First-principles data

non-crystalline Si23.9Mg18O42.4N15.7
functional: r2SCAN
remark: a learned potential made the glass
static dielectric constant: 8.190

non-crystalline Si35.3La6.7O12.2N45.8
functional: r2SCAN
remark: a learned potential made the glass
static dielectric constant: 12.285

non-crystalline Zr26.4Hf9.7O47.3N16.6
functional: r2SCAN
remark: a learned potential made the glass
static dielectric constant: 25.762

non-crystalline In24.3Sn9.3Ge3.7O62.6
functional: r2SCAN
remark: a learned potential made the glass
static dielectric constant: 15.276